Calculated properties

crystal & symmetry & system & theory & remark & result & lab value \\
\hline
Ti3Co2Cu & P4/mmm & +3% biaxial strain in the (001) plane & r²SCAN & doubtful & density of states within about 0.2 eV of the Fermi level 0.646 states/eV per atom; spin polarisation near the Fermi level 31.35 %; largest spin moment on one atom 1.538 μB; energy relative to the unstrained cell 15.26 meV/atom; mean in-plane stress, positive in tension 5.929 GPa & - \\
Sc$_{2}$MnNi$_{2}$Sn & P-3m1, #164 & - & GGA-PBEsol & - & lowest optical phonon at the zone centre (negative if imaginary) 98.76 cm⁻¹ & - \\
BaGa6 & P4/mmm & - & GGA-PBEsol & - & density of states within about 0.2 eV of the Fermi level 0.401 states/eV per atom & - \\
Hf3TiN3 & R3m & - & r²SCAN & - & volume 12.6 Å³ per atom & - \\
CuAuSn$_{8}$ & C222, #21 & - & r²SCAN & without LO-TO splitting & top optical phonon 143 cm⁻¹ & - \\
In$_{3}$GaN$_{3}$Sb & Pmm2, #25 & - & r²SCAN & - & energy of formation 0.04 eV per atom & - \\
Ca$_{3}$MgCu$_{2}$ & P4/mmm, #123 & +1% biaxial strain in the (100) plane & r²SCAN & - & volume 25.4 Å³ per atom & - \\
La$_{2}$Ni$_{3}$Ge & P-6m2, #187 & - & HSE & - & lowest optical phonon at the zone centre (negative if imaginary) 71.90 cm⁻¹ & - \\
CsRbK$_{2}$O$_{4}$ & C2, #5 & - & r²SCAN & doubtful & hole mass (harmonic mean over directions) 6.621 m_e & - \\
L12 Ni$_{3}$Si & - & +2.25% shear strain between [110] and [001] & HSE12s & - & lowest optical phonon at the zone centre (negative if imaginary) 190.7 cm⁻¹ & - \\
Ba2Bi2O5 & P21/c & - & r2SCAN+D4 & - & energy of formation -2.13 eV per atom & - \\
BeZn$_{3}$Te$_{4}$ & P-4m2, #115 & -1.2% biaxial strain in the (100) plane & r²SCAN & - & volume 26.6 Å³ per atom & - \\
Li$_{2}$GeMoN$_{4}$ & I-4, #82 & -1% biaxial strain in the (001) plane & r²SCAN & - & lowest optical phonon at the zone centre (negative if imaginary) 242.2 cm⁻¹ & - \\
InAlTe$_{3}$ & P2$_{1}$/m, #11 & +1.2% shear strain between [010] and [001] & r2SCAN+D3(BJ) & without LO-TO splitting & top optical phonon 398 cm⁻¹ & - \\
cubic NbC & - & +0.75% uniaxial strain along [111] & HSE & without LO-TO splitting & top optical phonon 540 cm⁻¹ & unstrained NbC (Fm-3m): zone-centre TO phonon = 17 THz (zone-centre optical mode, TO and LO not distinguished) \\
HgZnSSe & P6$_{3}$mc, #186 & - & GGA-PBEsol & - & elastic constant C33 108.8 GPa; elastic constant C44 18.68 GPa; Poisson's ratio (Hill average) 0.347; longitudinal speed of sound in a polycrystal 3.705 km/s; transverse speed of sound in a polycrystal 1.793 km/s; elastic Debye temperature 208.7 K & - \\